First-principles data

Compound & Case & Functional & Remark & Bader charge of Ru (ground state) [e] & Bader charge of Ru (with the core hole, counting its charge) [e] \\
\hline
clean Ru(0001) & surface Ru atom (bonded to 9 Ru, and to Cl of the adsorbate; level with the adsorbate-free surface's top heavy atom; one of 3 alike) beside reacted SiCl2 (split into ClSi (on Ru) and Cl (on Ru)), 0.99 nm⁻² coverage & r2SCAN on r2SCAN+rVV10 geometries & other products may be lower & 0.08 & -0.20 \\